First-principles data

Compound; Space group; Case; Theory; Ga-Sb bond length (most elongated bond of this type) under a tensile strain of 22.5% [angstrom]
GaSb; No. 216; under uniaxial tension along [211], all other stress components relaxed; r²SCAN; 3.185